Computed values

gaseous TeMe(OH) | PBE0-D3(BJ) | distance from the central Te to the ligand C atom: 2.127 Å | distance from the central Te to the ligand O atom: 1.968 Å | IAO partial charge of the central Te atom: 0.58 e | central-atom Te charge from Bader charge analysis: 0.77 e
gaseous TeMe(NMe2) | PBE0-D3(BJ) | distance from the central Te to the ligand C atom: 2.145 Å | distance from the central Te to the ligand N atom: 2.018 Å | IAO partial charge of the central Te atom: 0.45 e | central-atom Te charge from Bader charge analysis: 0.67 e
gaseous TeMe(OMe) | PBE0-D3(BJ) | distance from the central Te to the ligand C atom: 2.128 Å | distance from the central Te to the ligand O atom: 1.962 Å | IAO partial charge of the central Te atom: 0.58 e | central-atom Te charge from Bader charge analysis: 0.78 e